Compound, Case, Method, d(C–H) of the reacting pair at the TS [Å], d(H–Ru) of the reacting pair at the TS [Å], d(C–Ru) of the reacting pair at the TS [Å]
clean Ru(0001) surface, "reaction CoCp2 → C10H9Co* + H* (by C-H scission; CoCp2 = bis(cyclopentadienyl)cobalt) at a full inhibitor layer of aniline (bound by aniline → C6H6N* + ½ H2; 1.9 per nm²), less one molecule per cell,, 1.57 nm² cell", r2SCAN+rVV10, 1.45, 1.67, 2.07